Mg2Si2AsP3 [C2] | DFT (r2SCAN) | largest linear electro-optic coefficient: 2.93 pm/V | maximum electro-optic figure of merit n³r: 66.1 pm/V | largest n³r divided by the dielectric constant along the field: 6.41 pm/V